Calculated properties

| compound | space group | case | method | result |
|---|---|---|---|---|
| Rh2Cu | P-3m1 | - | HSE06 | near-Fermi-level density of states (DOS, window half-width ≈ 0.4 eV) 0.816 states/eV per atom |
| (110)-oriented Nb<sub>5</sub>Cu surface | P4/mmm | film thickness 4.7 Å | PET-OMat-S (machine-learned potential) | surface energy σ 2.0 J m⁻² |
| LaRh<sub>2</sub>P<sub>2</sub> | P3<sub>2</sub>21 | neutral P<sub>i</sub> defect, 30-atom host supercell | SCAN+rVV10 | near-Fermi-level density of states (DOS, window half-width ≈ 0.4 eV) 0.438 states/eV per atom |
| MoRu<sub>6</sub>Co<sub>3</sub> | P3m1 | Au<sub>Ru</sub> defect (site 4 of 6), 4.17% Au substitution | r²SCAN | near-Fermi-level density of states (DOS, window half-width ≈ 0.4 eV) 0.925 states/eV per atom; DOS spin polarization near E<sub>F</sub> -18.60 %; total magnetization of the cell 21.62 μ_B; largest on-site spin moment 1.960 μ_B |
| SrCuTeO6 | P312 | neutral O interstitial, 27-atom cell | HISS | total magnetization of the cell 3 μ_B; largest on-site spin moment 1.151 μ_B |
| MgY4Rh5 | P4/mmm | Hf substituting for Y (14-fold site), 1 in 16 | r2SCAN+SOC | near-Fermi-level density of states (DOS, window half-width ≈ 0.4 eV) 0.406 states/eV per atom |
| TaFe4In | F-43m | neutral N interstitial, 24-atom cell, from the pure elements | PBEsol | E<sub>f</sub> 0.4 eV |
| La3RhAu | Cmcm | (110) surface, 11.7 Å film | HSE06 | near-Fermi-level density of states (DOS, window half-width ≈ 0.2 eV) 0.807 states/eV per atom |